Simulation summary

r2SCAN run on Tc7H (R-3) finished: density = 11.18 g/cm³, energy above competing phases = 101 meV/atom, cohesive energy = 5.70 eV/atom, states at Fermi level = 0.96 per eV per atom
r2SCAN run on InNb4O6 (P4/mmm) finished: density = 6.71 g/cm³, energy above competing phases = 138 meV/atom, cohesive energy = 6.32 eV/atom, states at Fermi level = 0.27 per eV per atom
r2SCAN run on K6NaMg7H8F13 (Cm) finished: density = 2.61 g/cm³, energy above competing phases = 10 meV/atom, cohesive energy = 3.71 eV/atom
r²SCAN+rVV10 run on Li4C3 (C2/m) finished: density = 1.56 g/cm³, cohesive energy = 4.33 eV/atom